First-principles data

r2SCAN gives a Ga atom (bonded to 4 O; 2.70 Å from the defect) at an O vacancy holding one H (charge -1; as H on metal; the missing O was bonded to 3 Ga; nearest metals Ga at 1.9 Å, Ga at 2.1 Å, Ga at 2.4 Å, Ga at 2.7 Å and Ga at 3.4 Å) in amorphous In-Ga-O with In:Ga = 1:2 (remark: not checked against measurements; a learned potential made the glass; it may ionize in a larger cell; metals trap two of the electrons, and in HSE06 such forms are almost never as stable as charge +1; without the cell's charged background, about 0.2 eV higher per unit of positive charge; with the core hole its sign may differ) an initial-state Ga 1s core-level shift (CLS) from the mean Ga binding energy in the defect-free film of -0.15 eV and an initial-state Ga 1s core-level binding energy shift relative to the same atom in the defect-free structure of 0.17 eV.

r2SCAN gives a Ga atom (bonded to 4 O; 3.60 Å from the defect) at interstitial H (charge +1; as a hydroxyl; nearest metals Ga at 2.3 Å, Zn at 2.6 Å, Zn at 2.6 Å, Ga at 3.1 Å and Zn at 3.1 Å) in amorphous Ga-Zn-O with Ga:Zn = 2:1 (remark: not checked against measurements; a learned potential made the glass; without the cell's charged background, about 0.2 eV higher per unit of positive charge; with the core hole its sign may differ) an initial-state Ga 1s core-level shift (CLS) from the mean Ga binding energy in the defect-free film of -0.15 eV and an initial-state Ga 1s core-level binding energy shift relative to the same atom in the defect-free structure of -0.10 eV.

r2SCAN predicts that a Ga atom (bonded to 4 O; 2.97 Å from the defect) at interstitial H (charge -1; as H on metal; nearest metals Ga at 1.5 Å, Ga at 2.4 Å, Ga at 2.6 Å, Ga at 3.0 Å and Ga at 3.1 Å) in amorphous Ga-Zn-O with Ga:Zn = 5:1 (remark: not checked against measurements; a learned potential made the glass; usually not the lowest form at this charge; without the cell's charged background, about 0.2 eV higher per unit of positive charge; with the core hole its sign may differ) has an initial-state Ga 1s core-level shift (CLS) from the mean Ga binding energy in the defect-free film of -0.27 eV and an initial-state Ga 1s core-level binding energy shift relative to the same atom in the defect-free structure of -0.11 eV.